First-principles data

PBE gives Au4N3Br3 [C2] a mean distance from the Br site to its first shell of neighbours of 2.748 Å.
PBE predicts that Ba3SrO2Br4 [Cm] has a mean distance from the Br site to its first shell of neighbours of 3.624 Å.
PBE+D3(BJ) predicts that HfTiBr8 [P2] has a mean distance from the Br site to its first shell of neighbours of 2.584 Å.
PBE predicts that CuAg2TeS3Br [Cm] has a mean distance from the Br site to its first shell of neighbours of 2.571 Å.
PBE+D3(BJ) gives ZrBr4 [P2/c] a mean distance from the Br site to its first shell of neighbours of 2.656 Å.